Calculated properties

Formula, System, Method, Remark, Heat of reaction at 298 K (ΔH) [eV]
reaction 9 Cu(P(CH3)3)(acac)(g) + 13 Al(C2H5)3(g) → Cu9Al4(s) + 9 Al(C2H5)2(acac)(g) + 9 P(CH3)3(g) + 21 C2H4(g) + 21/2 H2(g), acac: acetylacetonate, ωB97M-V with measured sublimation enthalpies and rev-vdW-DF2's formation energy of the solid, this method missed its lab check, -7.16
reaction Co(iPr-dad)2(g) + 2/3 Si3H8(g) → CoSi2(s) + 2 iPr-dad(g) + 8/3 H2(g), "iPr-dad: 1,4-diisopropyl-1,4-diazabutadiene", ωB97M(2) with measured sublimation enthalpies and rev-vdW-DF2's formation energy of the solid, the same calculation in ωB97M-V missed its lab check, -1.36
overall reaction Mo(C6H6)2 (g) + 2SiH2I2 (g) → MoSi2 (s) + C6H6 (g) + 3C2H2 (g) + 4HI (g), -, CCSD(T) with measured sublimation enthalpies and rev-vdW-DF2's formation energy of the solid, -, 5.20
WO2Cl2(g) + H2(g) → W(s) + O2(g) + 2 HCl(g), -, ωB97M-V with measured sublimation enthalpies, this method missed its lab check, 4.71
the reaction 5 AlH3(N(CH3)3)(g) + Ni(CH2CHCH2)2(g) → NiAl3(s) + 2 AlH2(CH2CHCH2)(g) + 5 N(CH3)3(g) + 11/2 H2(g), -, CCSD(T) with measured sublimation enthalpies and rev-vdW-DF2's formation energy of the solid, -, 0.10
the reaction Ru(Me-amd)2(CO)2(g) + 5 O2(g) → Ru(s) + 6 CO2(g) + 4 HCN(g) + 7 H2(g), "Me-amd: N,N'-dimethylacetamidinate", ωB97M(2) with measured sublimation enthalpies, the same calculation in ωB97M-V missed its lab check, -15.39
net process consuming one MoCl5(g) and 5/6 Al(CH3)3(g) and releasing 5/6 AlCl3(g) and 5/2 CH3Cl(g) per atom of solid Mo deposited, -, ωB97M-V with measured sublimation enthalpies, this method missed its lab check, -2.92
the reaction 2 Ni(CH2CHCH2)2(g) + 3 Al(CH3)3(g) → Ni2Al3(s) + 4 CH3CHCH2(g) + 13/4 C2H4(g) + 5/2 CH4(g), -, ωB97M-V with measured sublimation enthalpies and rev-vdW-DF2's formation energy of the solid, this method missed its lab check, -5.58
reaction 3 MoH2Cp2(g) + SiCl4(g) + 14 H2(g) → Mo3Si(s) + 15 C2H4(g) + 4 HCl(g), -, ωB97M(2) with measured sublimation enthalpies and rev-vdW-DF2's formation energy of the solid, the same calculation in ωB97M-V missed its lab check, 2.33
reaction Cu(hfac)2(g) + 4 H2O(g) → Cu(s) + Hhfac(g) + 3 CO2(g) + C2H2(g) + 6 HF(g), "Hhfac: hexafluoroacetylacetone (enol), hfac: hexafluoroacetylacetonate", ωB97M-V with measured sublimation enthalpies, this method missed its lab check, -0.31
reaction 6 [AlH(CH3)2]2(g) + 1/2 [ScBr3]2(g) → Al3Sc(s) + 6 Al(CH3)3(g) + 3 Al(CH3)2Br(g) + 6 H2(g), -, ωB97M-V with measured sublimation enthalpies and rev-vdW-DF2's formation energy of the solid, this method missed its lab check, 3.29
reaction Cu(hfac)(cod)(g) + 2 AlH3(N(CH3)3)(g) → CuAl(s) + AlH2(hfac)(g) + cod(g) + 2 N(CH3)3(g) + 2 H2(g), "cod: 1,5-cyclooctadiene, hfac: hexafluoroacetylacetonate", ωB97M-V with measured sublimation enthalpies and rev-vdW-DF2's formation energy of the solid, this method missed its lab check, -1.24